{"compound": "As1 Cs1 K2 O4", "space_group": "I4̄2m", "system": "uniaxial strain ε = -0.5% along [110]", "method": "r2SCAN", "mean electron effective mass [electron masses]": 0.44}
{"compound": "Bi3 Lu1 Mo4 N12", "space_group": "C2", "method": "PBEsol", "mean electron effective mass [electron masses]": 1.36}
{"compound": "Fr2 H4 Ni1", "space_group": "I4/mmm", "method": "HSE06", "mean electron effective mass [electron masses]": 0.53}
{"compound": "K4 O5 W1", "space_group": "I4", "system": "(110) biaxial strain, ε = +1%", "method": "PBEsol+D3(BJ)-ATM", "mean electron effective mass [electron masses]": 0.77}
{"compound": "Ag1 H1 Se1", "space_group": "Cc", "method": "r2SCAN", "remark": "doubtful: it relaxed to a cell whose proportions differ from the given one's by over 8%", "mean electron effective mass [electron masses]": 0.18}
{"compound": "C₄H₆I₂N₂Zn", "space_group": "Cmcm", "system": "under an applied pressure of 8 GPa", "method": "r²SCAN+D3(BJ)", "remark": "doubtful: two programs disagree under rVV10", "mean electron effective mass [electron masses]": 1.11}
{"compound": "Be1 Cd2 Hg1 Mg2 Se6", "space_group": "Pm", "method": "PBEsol", "mean electron effective mass [electron masses]": 0.12}
{"compound": "beta-SnSe", "space_group": "Cmcm", "system": "-3% biaxial strain in the (001) plane", "method": "r2SCAN", "remark": "doubtful: the gap is so narrow that the bands may be inverted", "mean electron effective mass [electron masses]": 0.17}